Simulation summary

formula & symmetry & case & method & remark & density of states within about 0.4 eV of the Fermi level [states/eV per atom] \\
\hline
SnTe$_2$ & Pa$\bar{3}$, cubic & -3% biaxial strain parallel to (111) & BLYP & doubtful & 0.468 \\